Simulation summary

the aqueous cleavage of the Si-Sb bond of SiF3-SbH2 (a cluster model of antimony-doped silicon) by OH⁻, 3 further explicit waters, etchant at 1 mol/L, associative path by ωB97M-V/SMD//B3LYP-D4 (remark: this method missed its lab check) -> electronic energy of the fourth transition state (hydrogen transfer) relative to the isolated reactants -85.4 kJ mol⁻¹, electronic energy of the post-reaction complex with respect to the separated reactants -216.8 kJ mol⁻¹
Ge-O bond-breaking reaction in aqueous etching of Ge silicate by the F⁻ ion (cluster model GeF$_{3}$-OSi(OH)$_{3}$), 3 further explicit waters, etchant at 1 mol/L, associative path by ωB97M-V/SMD//B3LYP-D4 (remark: this method missed its lab check) -> electronic energy of the fourth transition structure (breaking of the Ge–O bond) measured from the reactants at infinite separation -142.4 kJ mol⁻¹, electronic energy of the post-reaction complex with respect to the separated reactants -169.7 kJ mol⁻¹
breaking of the silicon–silicon bond in SiF$_{3}$-SiH$_{3}$ (a molecular model of silicon) by the F⁻ anion with the NH$_{4}$⁺ cation in water, 3 further explicit waters, etchant at 1 mol/L, its parts already together, associative path by ωB97M-V/SMD//B3LYP-D4 (remark: this method missed its lab check) -> 2-H-transfer TS4 electronic energy relative to the reactant asymptote -13.5 kJ mol⁻¹, electronic energy of the post-reaction complex with respect to the separated reactants -189.3 kJ mol⁻¹
the aqueous cleavage of the Si-N bond of SiF3-NHSiH3 (a cluster model of silicon nitride) by acid hydrolysis with H3O⁺, 6 further explicit waters, etchant at 1 mol/L, associative path by ωB97M-V/SMD//B3LYP-D4 (remark: this method missed its lab check; no saddle was found, so a constrained structure stands in for it) -> electronic energy of the fourth transition structure (breaking of the Si–N bond) measured from the reactants at infinite separation -46.9 kJ mol⁻¹